First-principles data

sodium strontium indium iodide (NaSrInI4) (Imma) by r²SCAN+rVV10 → quadrupole coupling size (Sr) 30.2 MHz, highest NQR line (Sr) 4.90 MHz, field gradient Vzz (In) 4.63 ×10²¹ V/m², field gradient's asymmetry (In) 0.30, quadrupole coupling size (In) 86.5 MHz, highest NQR line (In) 14.3 MHz
ZrNbB4 (Immm) by r²SCAN → quadrupole coupling size (Nb) 35.2 MHz, highest NQR line (Nb) 5.87 MHz, field gradient Vzz (B) 0.22 ×10²¹ V/m², field gradient's asymmetry (B) 0.91, quadrupole coupling size (B) 0.215 MHz, highest NQR line (B) 0.122 MHz
KAg2InCl6 (R3) by r²SCAN+rVV10 → quadrupole coupling size (In) 7.41 MHz, highest NQR line (In) 1.23 MHz
rubidium potassium silver oxide (RbK2AgO) (P4/mmm) by r²SCAN+rVV10 → quadrupole coupling size (K) 12.8 MHz, highest NQR line (K) 6.42 MHz, field gradient Vzz (Ag) -0.33 ×10²¹ V/m², field gradient's asymmetry (Ag) 0.00, field gradient Vzz (O) -0.72 ×10²¹ V/m², field gradient's asymmetry (O) 0.00
lanthanum magnesium silver germanide (LaMgAgGe2) (I-4m2) by r²SCAN → quadrupole coupling size (Mg) 3.59 MHz, highest NQR line (Mg) 1.08 MHz, field gradient Vzz (Ag) -2.80 ×10²¹ V/m², field gradient's asymmetry (Ag) 0.00, field gradient Vzz (Ge) 10.2 ×10²¹ V/m², field gradient's asymmetry (Ge) 0.65
SrZn(OH)4·H2O (P-1) by r²SCAN → quadrupole coupling size (Zn) 8.12 MHz, highest NQR line (Zn) 2.20 MHz
zirconium palladium arsenide (Zr4PdAs) (P4/mcc) by r²SCAN → quadrupole coupling size (As) 134 MHz, highest NQR line (As) 67.2 MHz
Sr3Zn2Ga intermetallic (P4/mmm) by r²SCAN → quadrupole coupling size (Ga) 12.8 MHz, highest NQR line (Ga) 6.39 MHz
Sr2TiNbO6 (P4/mmm) by r²SCAN+U → quadrupole coupling size (Ti) 7.18 MHz, highest NQR line (Ti) 1.54 MHz, field gradient Vzz (Nb) 1.48 ×10²¹ V/m², field gradient's asymmetry (Nb) 0.00, quadrupole coupling size (Nb) 11.5 MHz, highest NQR line (Nb) 1.91 MHz
Y3As2S (P-3m1) by r²SCAN → quadrupole coupling size (S) 2.59 MHz, highest NQR line (S) 1.30 MHz
BiSAt (P21/m) by r²SCAN+rVV10 → quadrupole coupling size (S) 5.82 MHz, highest NQR line (S) 2.98 MHz, field gradient Vzz (At) 29.4 ×10²¹ V/m², field gradient's asymmetry (At) 0.22
Ni4Cu4Ga intermetallic (I4/mmm) by r²SCAN → quadrupole coupling size (Cu) 11.1 MHz, highest NQR line (Cu) 5.98 MHz, field gradient Vzz (Ga) 2.74 ×10²¹ V/m², field gradient's asymmetry (Ga) 0.00, quadrupole coupling size (Ga) 11.3 MHz, highest NQR line (Ga) 5.67 MHz
Ag3Zn2Al (P4/mmm) by r²SCAN → quadrupole coupling size (Al) 1.38 MHz, highest NQR line (Al) 0.414 MHz
BaPuCl6 (R-3) by r²SCAN+U → quadrupole coupling size (Cl) 12.0 MHz, highest NQR line (Cl) 6.03 MHz
barium palladium indium antimonide (Ba2Pd3InSb4) (P-4m2) by r²SCAN+rVV10 → quadrupole coupling size (In) 96.3 MHz, highest NQR line (In) 16.1 MHz
C14H18CuIN4S2 (C2/c) by r²SCAN+rVV10 → quadrupole coupling size (S) 36.0 MHz, highest NQR line (S) 19.9 MHz, field gradient Vzz (I) 24.6 ×10²¹ V/m², field gradient's asymmetry (I) 0.40, quadrupole coupling size (I) 409 MHz, highest NQR line (I) 119 MHz